| compound | case | method | remark | excess stress per face along the cell's 7.11 Å edge (positive if tensile) [N/m] | excess stress per face perpendicular to the cell's 7.11 Å edge (positive if tensile) [N/m] | magnitude of the shear excess stress per face along the cell's 7.11 Å edge [N/m] |
|---|---|---|---|---|---|---|
| free-standing HfO₂ slab (parent phase: polar orthorhombic Pca21, orientation: (111), cation layers: 5) | polar axis [001], 1 added O (peroxo) per side per 45 Å² cell | r2SCAN+rVV10 | not checked against measurements; includes the effect of the field from its faces' net charge | 3.70 | 3.36 | 0.13 |